Computed values

Calculations on gaseous SnMe2I (name: iododimethyltin) with ωB97X-D3(BJ) yield a Hirshfeld charge on the Sn atom of 0.37 e, a Hirshfeld charge on each methyl ligand of -0.10 e, a Hirshfeld charge on the I atom of -0.18 e, a Hirshfeld spin population on the Sn atom of 0.65, a Hirshfeld spin population on each methyl ligand of 0.12 and a Hirshfeld spin population on the I atom of 0.12.

With RPBE, we obtain for an isolated Cu adatom on 2 ML of pseudomorphic Nb on W(110) (remark: not checked against measurements; the added element's arrangement is assumed) a hopping diffusion barrier in the easiest direction of 0.229 eV.

Calculations on an O atom (bonded to 2 In and 2 Ga; 3.58 Å from the defect) at an O vacancy (charge 0; the missing O was bonded to 3 In; nearest metals In at 1.9 Å, In at 2.1 Å, In at 2.4 Å, Ga at 3.3 Å and Ga at 3.6 Å) in a-InGaZnO₄ at a low density of 4.75 g/cm³ with DFT-r2SCAN (remark: not checked against measurements; a learned potential made the glass; with the core hole its sign may differ) yield an initial-state O 1s binding-energy shift (relative to its element's mean in the defect-free film) of 0.38 eV and an initial-state O 1s binding-energy shift (relative to the same atom without the defect) of 0.20 eV.

With RPBE//r2SCAN+rVV10, we obtain for Pt(110) slab, initially bare, with Cl surface coverage of 4.6 atoms per square nanometre (0.87 nm² slab cell) (remark: its electronic state is in doubt; r2SCAN+rVV10 missed its lab check on level shifts; r2SCAN+rVV10's magnetism here may be an artefact) a work function of 5.54 eV and a change in work function from the unmodified surface of 0.42 eV.

Calculations on the complex formed by the hydrogen interstitial and the hydrogen interstitial in m-ZrO₂ (charge -1, spin 1/2, about C1 symmetry, nucleus: Zr with 7 O at 2.05 to 2.28 Å, 5.72 Å from the atom with the most spin) with r2SCAN on HSE06 geometries (remark: hardly checked against measurements for such a metal; this charge is never the stable one; much of the isotropic part may be the PAW potential's error; the isotropic part is numerically unsure by about 3 MHz; the orbital term is left out, and may be large; the isotropic part lacks core polarization; in a test radical the isotropic part was over 25% off the all-electron value) yield an isotropic ⁹¹Zr hyperfine coupling a of -5.13 MHz.

Calculations on a free-standing 0.82 nm diameter [001] nanowire of TiSi (space group Pnma) (wire stoichiometry Ti₉Si₉, 18 atoms in the 1D unit cell, temperature 300 K, axial current flow) with DFT-r2SCAN (remark: not checked against measurements; magnetic here, unlike the bulk, perhaps spuriously; very sensitive to the Fermi level; a lower magnetic state may have been missed) yield a ballistic conductance of 1.17 G₀, a ballistic conductance per cross-sectional area of 0.170 ×10¹⁵ S/m², a ratio to the bulk's ballistic conductance per area of 0.732, a ratio to the bulk's conductivity (at the same constant relaxation time) of 0.376 and a share of the ballistic conductance in the majority spin channel of 49 %.

With r2SCAN+rVV10 on rescaled rev-vdW-DF2 geometries, we obtain for F out-diffusion at Si-terminated TaSi₂(10-12) (absorbed F (up to 2.15 Å deep) to adsorbed, each in its lowest-energy site, 1.0 atoms/nm²) (remark: not checked against measurements; a host atom moved far off its site) an overall barrier (without zero-point energy) of 0.20 eV.

With transition-state theory on rev-vdW-DF2//r2SCAN+rVV10, we obtain for the reaction N-H* + HfCp(NMe2)3 → N-Hf(C5H5)(NMe2)2* + HNMe2 (HfCp(NMe2)3 = (cyclopentadienyl)tris(dimethylamido)hafnium) at a full inhibitor layer of hexafluoroacetylacetone (enol) (bound by Hhfac + NH2* → C5HO2F6* + NH3; 1.7 per nm²) on amorphous Si₃N₄ with 4.3×10¹⁴ cm⁻² NH₂ and 4.3×10¹⁴ cm⁻² NH (1.16 nm² periodic slab, gas held at 10 Pa) (remark: not checked against measurements; a spectator ligand has slipped on or left its metal; an unconfirmed saddle; its edge-sharing tetrahedra may be unusually reactive; one patch of a glass that a learned potential made; the separated products may be too high; the slab has a lower form; with estimated vibrations) a log10 of the net rate per site in s⁻¹, ignoring competing reactions (150 °C) of -26.2, a log10 of the net rate per site in s⁻¹, ignoring competing reactions (250 °C) of -22.0 and a log10 of the net rate per site in s⁻¹, ignoring competing reactions (350 °C) of -19.2.

With RPBE ΔSCF on r2SCAN+rVV10 geometries, we obtain for a surface Ti atom (bonded to 5 N, and to F of the adsorbate; level with the adsorbate-free surface's top heavy atom; one of 4 alike) beside intact adsorbed MoF6 on bare, unpassivated (100) TiN (adsorbate coverage of 0.86 per nm²) (remark: its lab check passed, but had no case like this) a core-level Ti 2p3/2 binding-energy shift (relative to the substrate's own line) of 0.20 eV.

Calculations on the gas-phase reaction InCl(NMe2)2 → In(NMe2)2 + Cl with ωB97M-V//PBE0-D3(BJ) (remark: not checked against measurements; a structure keeps a stray imaginary mode) yield a bond dissociation enthalpy at 298 K of 399.3 kJ/mol, a Gibbs energy of reaction at 298 K and 1 bar of 361 kJ/mol, a Gibbs energy of reaction at 500 K and 1 bar of 332 kJ/mol and a Gibbs energy of reaction at 700 K and 1 bar of 302 kJ/mol.

With r2SCAN on HSE06 geometries, we obtain for the complex formed by a silicon-for-indium substitution and a nitrogen-for-oxygen substitution in bixbyite In₂O₃ (space group Ia-3) (charge +1, spin 1/2, on the In site with 6 O at a mean 2.19 Å, about C1 symmetry, nucleus: N with 3 In at 2.08 to 2.14 Å, part of the defect and with the most spin) (remark: this charge is never the stable one) a quadrupole coupling eQVzz/h of ¹⁴N of 4.25 MHz and a net spin on the atom (in its Voronoi cell) of 0.898 electrons.

With rev-vdW-DF2, we obtain for Ta(C₂H₅)Cl₄(ads) → TaCl₄(ads) + C₂H₅(ads) on Al₃Ta(110) with Al termination (remark: this method puts whole depositions too far uphill; the program warned about an electronic state) a reaction energy (each species adsorbed separately) of -0.88 eV.

With rev-vdW-DF2, we obtain for *CCN → *C2 + *N on the Al/Co-terminated CoAl(110) facet (remark: this method missed its lab check) an activation barrier from the adsorbed reactant of 1.42 eV.

Calculations on a chlorine-for-phosphorus substitution in zinc-blende InP (lowest-energy configuration for each charge state) with DD-r2SCAN yield a relaxation volume (charge +2, Fermi level at the valence band top) of 15.0 Å³, a relaxation volume (charge +2, Fermi level at the conduction band bottom) of 43.1 Å³, a slope of the formation energy with tensile biaxial strain in the (001) plane (charge +2, Fermi level at the valence band top) of -60 meV/% and a slope of the formation energy with tensile strain under uniaxial stress along [110] (charge +2, Fermi level at the valence band top) of -30 meV/%.

With PBEsol on HSE06 geometries, we obtain for the model's 3 N atoms bonded to three Ga and one H in the GaN in a stack of Al₂SiO₅/GaN(0001) interface (remark: atoms' shifts narrowly missed their lab check; one small model of the interface) a mean initial-state N 1s binding-energy shift (relative to the mean line inside the GaN) of 0.17 eV, a lowest initial-state N 1s binding-energy shift (relative to the mean line inside the GaN) of -0.01 eV and a highest initial-state N 1s binding-energy shift (relative to the mean line inside the GaN) of 0.27 eV.

Calculations on rhodium thermal ALD on Rh(111), metal precursor [RhCl(CO)₂]2, co-reactant N₂O (doses: 10 Pa for 2 s then 100 Pa for 10 s, with 5 s purges) with a mean-field microkinetic model on optB88-vdW//rev-vdW-DF2 (worse than guessing on published processes) (remark: this model missed its lab check; the model has no sink for the precursor's carbon, so any that stays limits growth; no growth of Rh, with solid RhO2 favoured; that may be false, as this functional puts deposition too far uphill; not yet steady) yield a net Rh growth per cycle (200 °C) of 0.0054 atoms/nm².

With scalar-relativistic r2SCAN, we obtain for a free pair of neutral sulfur and rubidium atoms (lowest-lying electronic state obtained) an energy of the next electron configuration found above the lowest (0.25 Å apart) of 0.24 eV, an energy of the next electron configuration found above the lowest (0.3 Å apart) of 0.96 eV, an energy of the next electron configuration found above the lowest (0.35 Å apart) of 0.48 eV, an energy of the next electron configuration found above the lowest (0.5 Å apart) of 0.23 eV, an energy of the next electron configuration found above the lowest (0.7 Å apart) of 0.41 eV and an energy of the next electron configuration found above the lowest (0.8 Å apart) of 0.32 eV.

With r2SCAN-D4/SMD//B3LYP-D4, we obtain for Si-Si scission by HF(aq) (Si model cluster: SiH(SiH₃)₂-SiH₃) (3 additional explicit H₂O, etchant at 1 mol L⁻¹, alternative pathway (associative) rather than the lowest found) (remark: this method missed its lab check) a Gibbs energy barrier at 25 °C (largest rise from the reactants or any minimum reached first) of 120.7 kJ/mol.

Calculations on an isolated slab with 8 metal-atom layers built from bulk P42/nmc Hf₀.₅Zr₀.₅O₂ in the (112) orientation (indexed on a 3.6 × 3.6 × 5.2 Å cell, Hf and Zr in alternate planes, in-plane lattice relaxed, with areas as cut, bare) with r2SCAN+rVV10 (remark: not checked against measurements; the film left that phase as it relaxed, and what it became depends on the search) yield an effective coordination number in cation layer 1 (counted from the surface, mean of both faces) of 5.3, an effective coordination number in cation layer 2 (counted from the surface, mean of both faces) of 6.6, an effective coordination number in cation layer 3 (counted from the surface, mean of both faces) of 6.8 and an effective coordination number in cation layer 4 (counted from the surface, mean of both faces) of 6.8.

With optB88-vdW//rev-vdW-DF2, we obtain for the reaction Al(Me-amd)(CH3)2* → Al(CH3)2* + Me-amd* on Cu(111) (Me-amd: N,N'-dimethylacetamidinate) (remark: this method puts whole depositions too far uphill) a reaction energy (each species adsorbed separately) of 0.65 eV.

Calculations on SrAg₂Ge₂ (space group I4/mmm) (after r2SCAN structural relaxation) with HSE06 + Boltzmann transport with a constant relaxation time (remark: the same calculation in r2SCAN missed its lab check on Hall coefficients for a constant mean free path; a component's sign depends on the scattering that is assumed) yield an ordinary weak-field Hall coefficient at 295 K (negative if electron-like) (field along a) of -1.02 ×10⁻¹⁰ m³/C, an ordinary weak-field Hall coefficient at 295 K (negative if electron-like) (field along c) of -0.683 ×10⁻¹⁰ m³/C and an ordinary weak-field Hall coefficient at 295 K (negative if electron-like) (averaged over directions) of -0.911 ×10⁻¹⁰ m³/C.

With PBEsol on r2SCAN geometries, we obtain for the gold interstitial in HfN (space group Fm-3m) (remark: not checked against measurements; it pushes an atom of N off its site) a solution energy (against bulk Au) of 10.57 eV.

With DD-PBE0 on HSE06 geometries, we obtain for the complex formed by the hydrogen interstitial and a carbon vacancy in C (space group Fd-3m) (charge -1, spin 1, about C3v symmetry, nucleus: C with 3 C at 1.49 to 1.50 Å, with the most spin, mean of 3 alike) an isotropic ¹³C hyperfine coupling a of 110 MHz, an axial ¹³C hyperfine coupling b (A∥ = a + 2b) of 27.2 MHz and a net spin on the atom (in its Voronoi cell) of 0.482 electrons.

With PBE0-D3(BJ)//ωB97X-D3(BJ), we obtain for the gas-phase dissociative electron attachment e⁻ + GaHEt → GaEt + H⁻ (remark: not checked against measurements) a thermochemical threshold energy at 0 K of 1.08 eV.